Computed values

compound; symmetry; system; theory; remark; top zone-centre optical mode [cm-1]
SrIn₂PbCl₆; R3; -; PBEsol; without LO-TO splitting; 232
InGa₅Sb₄As₂; P1; -; PBEsol; without LO-TO splitting; 249
Nb5Pd; Cmmm; +1% biaxial strain in the (010) plane; HSE06; without LO-TO splitting; 231
cobalt monoboride; Pnma; +3% shear deformation between [001] and [010]; PBEsol; without LO-TO splitting; 730
ReMoS4; Amm2; -; HSE06+D3(BJ); without LO-TO splitting; 441
Rb5AuI4; I4/mmm; -; r2SCAN; without LO-TO splitting; 91
LiTlMoF₆; P312; -; r2SCAN; without LO-TO splitting; 590
TiNiCu₂; P4/nmm; -; MACE-MPA-0 (machine-learned potential); without LO-TO splitting; 267